Calculated properties

## bare TiN(100), MoO2Cl2 adsorbed on a full inhibitor layer of pyridine (bound by pyridine → C5H4N* + ½ H2; 4.5 per nm²), 1.78 nm² cell
r²SCAN+rVV10 results
remark: the adsorbed precursor is ionized, so this holds only at about one per cell
shortest distance from the molecule's Mo to an inhibitor's H: 2.91 Å
height of the precursor's Mo above the undisturbed layer's top heavy atom: 1.7 Å
net Bader charge of the adsorbed molecule: -0.73 e

## clean Mo(110) surface, MoO2Cl2 adsorbed on a full inhibitor layer of butyl(dimethylamino)dimethylsilane (bound by SiMe2(nBu)(NMe2) → SiC8H20N* + ½ H2; 2.0 per nm²), 1.54 nm² supercell
r²SCAN+rVV10 results
remark: the adsorbed precursor is ionized, so this holds only at about one per cell
shortest distance from the molecule's Mo to an inhibitor's H: 2.92 Å
height of the precursor's Mo above the undisturbed layer's top heavy atom: -0.8 Å
net Bader charge of the adsorbed molecule: -0.70 e